Simulation summary

β-Si3N4, P_N, on the N site with 3 Si neighbours at a mean 1.74 Å, net spin 1 μB at charge -1 and 0 μB at charge -2, in a metastable form at charge -2 / HISS + one-dimensional multiphonon theory with HSE06 coupling (remark: one charge is never the lowest (negative U); such values missed their lab check badly, and real capture can be far faster) / electron-capture cross section of the -1 charge state at 300 K, direct multiphonon process 4e-19 cm²